- CsNa3(NO3)4 [R32]: r²SCAN electron eff. mass (ab plane) 2.4 mₑ, electron m* (∥ c) 4.5 mₑ
- rubidium strontium osmium oxide RbSr2OsO5 [Immm, orthorhombic]: r²SCAN first-neighbor distance r(Os–O) 1.95 Å, first-neighbor distance r(Sr–O) 2.46 Å, first-neighbor distance r(Rb–O) 3.03 Å
- Np3Se5 [Pnma]: r²SCAN spin splitting between the valence band edges 0.52 eV, opposite-spin CBM relative to the overall CBM 0.77 eV
- Sc4Ni2RhGa [R-3m]: r²SCAN intensity reflection coefficient at 450 nm 39 %, intensity reflection coefficient at 550 nm 38 %, intensity reflection coefficient at 633 nm 41 %, intensity reflection coefficient at 650 nm 42 %
- C24H26Cl2CoN4O16 [P-1, triclinic]: r2SCAN+rVV10 pressure derivative of the band gap -60.3 meV/GPa, calculated bandgap volume deformation potential αV 0.89 eV, calculated aV (lowest direct gap) 0.73 eV, bulk modulus B 14.7 GPa
- intermetallic ZrPd8Sn2 [C2/m, monoclinic]: r²SCAN formation energy from the elements -0.57 eV/atom
- ordered BaPdSb0.5As0.5 [P-6m2, hexagonal]: r2SCAN+rVV10 width of the hyperbolic region 0.45 eV, average imaginary part of the interband relative permittivity (800–2500 nm) 11
- intermetallic TaNi6Al [P63/mmc, hexagonal]: r²SCAN interband ε2 at 3 eV 21, interband ε2 at 5 eV 9.4
- intermetallic Nb2NiGa3 [P63/mmc, hexagonal]: r²SCAN formation energy from the elements -0.48 eV/atom
- Ca2MgRuO6 [C2/m]: r²SCAN compression modulus 147 GPa
- Ra3SrPo4 [Cmmm, orthorhombic]: r2SCAN+rVV10 hole effective mass along the b axis 0.65 mₑ, hole effective mass along c 0.67 mₑ, hole effective mass along the a axis 0.69 mₑ
- intermetallic Y4NiAl12 [Im-3m, cubic]: r²SCAN real permittivity ε′ at 633 nm -0.06, imaginary part of the dielectric function at 633 nm 26
- FeAu2CrS4 [P-3m1]: r²SCAN maximum spin moment within an atomic sphere 2.62 Bohr magnetons
- chromium cobalt germanide CrCoGe [P63/mmc, hexagonal]: r²SCAN C11 319 GPa, C12 141 GPa, C13 90.3 GPa, C33 233 GPa, C44 39.0 GPa
- lithium chromium titanium sulfide Li2Cr2TiS6 [C2/m, monoclinic]: r²SCAN hull distance 7 meV/atom, crystal binding energy relative to isolated atoms 4.30 eV/atom, theoretical density 3.14 g cm⁻³
- thallium manganese iodide Tl2MnI5 [P1, triclinic]: r2SCAN+U+rVV10 6s orbital population per Tl atom (occupied states) 1.9, Tl 6s-band center vs. EF (occupied states) -4.45 eV, 6p orbital population per Tl atom (occupied states) 1.0, 3d orbital population per Mn atom (occupied states) 5.3, Mn 3d-band center vs. EF (occupied states) -4.19 eV, 5p orbital population per I atom (occupied states) 5.3